[BLYP] orthorhombic SnPbCd8Se2Te8 [Cmmm] (remark: doubtful: it includes the strain energy of another functional's geometry): E_form = -0.27 eV/atom